| formula | functional | remark | result |
|---|---|---|---|
| Hf2Cu contact to Si(111) | r²SCAN | - | interfacial energy per unit area (γ_int) -0.16 J m⁻² |
| LaPt5 contact to InP(100) | r²SCAN | - | interfacial energy per unit area (γ_int) 0.17 J m⁻² |
| P63/mmc Zr2InN(0001) on Cm AlGa3N4(010) [wurtzite (11-20)] | r2SCAN+rVV10 | - | minimum distance across the interface d_min 2.30 angstrom; interface dipole (ID) 0.74 eV |
| junction between β-(In0.25Ga0.75)2O3 and β-AlIn0.5Ga0.5O3, pseudomorphic on β-(In0.25Ga0.75)2O3(010) | a dielectric-dependent hybrid with spin–orbit coupling | this method failed a lab check: barrier for holes | valence band discontinuity ΔEv (positive if higher in β-(In0.25Ga0.75)2O3) 0.060 eV |